Calculated properties

Formula  Symmetry  Case  Functional  Remark  Result
CaYAu<sub>2</sub>Ga<sub>4</sub>  No. 38  Mg replacing Ca (MgCa), substituted fraction x = 1/4  DFT (PBEsol)  -  substitution energy 1.20 eV
In<sub>12</sub>Al<sub>11</sub>GeP<sub>20</sub>Sb<sub>4</sub>  No. 156  -  DFT (r2SCAN)  -  density of states within about 0.4 eV of the Fermi level 0.079 states/eV per atom
TiSn<sub>3</sub>S<sub>7</sub>Te  No. 156  -  MS-B86bl  -  density of states within about 0.4 eV of the Fermi level 0.290 states/eV per atom
YbCuSb  No. 194  Ag replacing Cu (AgCu), substituted fraction x = 1/8  r2SCAN+SOC  doubtful  density of states within about 0.4 eV of the Fermi level 3.505 states/eV per atom
PbMn<sub>2</sub>O<sub>6</sub>  No. 162  -  DFT (r2SCAN)  not the ground state  density of states within about 0.4 eV of the Fermi level 0.058 states/eV per atom; spin polarisation near the Fermi level 87.42 %; largest spin moment on one atom 2.782 μB
RbPbSbCl6  P312  neutral H interstitial, 27-atom cell  hybrid DFT (HSE06)  -  calculated gap between filled and empty levels 1.923 eV; net spin moment of the cell 1 μB; largest spin moment on one atom 0.513 μB
KBaCoH<sub>6</sub>  No. 216  neutral K vacancy (VK), 36-site supercell  hybrid DFT (HSE06)  -  net spin moment of the cell 1 μB
Ti<sub>5</sub>WRu<sub>6</sub>  No. 71  -  DFT (r2SCAN)  -  volume 14.5 Å³/atom
Ta<sub>2</sub>V<sub>2</sub>CN<sub>3</sub>(11-20)  No. 156  film thickness 7.8 Å  DFT (r2SCAN)  -  density of states within about 0.2 eV of the Fermi level 0.539 states/eV per atom
Zr<sub>3</sub>MoSi<sub>2</sub>  No. 26  Mn replacing Mo (MnMo), substituted fraction x = 1/4  hybrid DFT (HSE06)  doubtful: it includes the strain energy of another functional's geometry  substitution energy 0.89 eV
Co<sub>11</sub>Si<sub>5</sub>  No. 221  -  DFT (LDA)  -  volume 10.1 Å³/atom
W<sub>8</sub>Mo(110)  No. 139  film thickness 20.0 Å  rev-vdW-DF2  -  work function 5.07 eV